Calculations on LiScP2S6 [P-31c] with r2SCAN+rVV10 yield a CBM effective mass of 1.30 m₀. Calculations on NaBaTbBr6 [P-31c] with r2SCAN+rVV10 yield a CBM effective mass of 2.80 m₀. Calculations on PbCo2F8 [I-42m] with r2SCAN+U yield a CBM effective mass of 8.10 m₀. With r2SCAN+rVV10, we obtain for C12H11ClN4O [P-1] a CBM effective mass of 7.50 m₀. With r2SCAN+rVV10, we obtain for CdV2O2F8 [P-1] a CBM effective mass of 40.00 m₀. Calculations on BaAg2TiO4 [I222] with DFT-r2SCAN yield a CBM effective mass of 0.72 m₀. With r2SCAN+rVV10, we obtain for Tl3CeAc2Se6 [C2/m] a CBM effective mass of 12.00 m₀. With DFT-r2SCAN, we obtain for La2CuInS5 [Cmc21] a CBM effective mass of 0.35 m₀.